Computed values

Compound & Symmetry & System & Functional & Remark & Defect formation energy relative to the lowest-energy Ir site at the Co-rich limit where a native defect becomes spontaneous [eV] & Defect formation energy relative to the lowest-energy Ir site at the Si-rich limit where a native defect becomes spontaneous [eV] & E$_{f}$ − E$_{f}$,min for Ir sites at mid-range chemical potentials [eV] \\
\hline
cobalt disilicide (CoSi$_{2}$) & Fm$\bar{3}$m & $\mathrm{Ir_{i}}$ & RPBE & not checked against measurements & 0.69 & 1.60 & 1.14 \\